DFT results

According to HSE, interstitial O near the interface of SiO2 on GaN(1-100) (0.5 Å into the amorphous SiO2 from interface 1, bonded to 2 Si at charge 0, bonded to 2 Si at charge -2) (remark: one site in one model; the defect moves or rebonds away from this site; not converged with the cell's size; this method missed its lab check) has a transition level above valence band of GaN (0/-2) of 2.92 eV, a transition level below conduction band of GaN (0/-2) of 0.29 eV, a transition level above valence band of amorphous SiO2 (0/-2) of 3.89 eV and a transition level below conduction band of amorphous SiO2 (0/-2) of 3.59 eV. According to r²SCAN, near-interface N vacancy in HfO2/GaN(0001) (3.5 Å into GaN from interface 2, N-face GaN (000-1) / HfO2, 4-fold Ga coordination) (remark: one site in one model; a metastable level in HSE06; the same calculation in HSE06 missed its lab check) has a transition level above valence band of GaN (+3/+2) of 0.26 eV and a transition level above valence band of GaN (+2/+1) of 0.19 eV. At the HISS level, interstitial O near the Al2O3/GaN(0001) interface (3.8 Å deep in amorphous Al2O3, from the Ga-face GaN(0001) interface (no. 1), bonded to 2 Al and 1 O (charge 0) or to 3 Al (charge -2)) (remark: one site in one model; the same calculation in HSE06 missed its lab check) shows a transition level above valence band of GaN (0/-2) of 1.42 eV. At the HSE level, an N vacancy with added H near the interface of Si3N4 on the polar faces of GaN (3.9 Å inside GaN from interface 1, Si3N4/GaN on the (0001) Ga face) (remark: one site in one model; one charge is only metastable; this method missed its lab check) shows a transition level above valence band of GaN (0/-1) of 3.71 eV.